When PtLa₆P₂Se₃ in No. 12 is calculated with r2SCAN+rVV10, the elastic anisotropy index Aᵁ is 0.65.
We ran r2SCAN on CuRu₃Ca₂Ge₄ in No. 115 and found that its elastic anisotropy index Aᵁ is 0.17.
We ran r2SCAN on NiRh4Pd in P4/mmm and found that its elastic anisotropy index Aᵁ is 0.38.
When IrCo₈S₈ in No. 225 is calculated with r2SCAN, the elastic anisotropy index Aᵁ is 0.35.
We ran r2SCAN on AgPt₂Ca₈ in No. 8 and found that its elastic anisotropy index Aᵁ is 2.0.
We ran r2SCAN on Al₂PdMn in No. 123 and found that its elastic anisotropy index Aᵁ is 3.6.
We ran r2SCAN on IrCaGe₂ in No. 63 and found that its elastic anisotropy index Aᵁ is 1.9.
We ran r2SCAN on Pd5Zn in Cmmm and found that its elastic anisotropy index Aᵁ is 1.5.